Within r²SCAN, a neutral Cu vacancy in Cu2Au6Al (Fmmm) (Cu-rich) is found to have a unrelaxed formation energy of 0.48 eV and a change of net moment of 0.0 μB.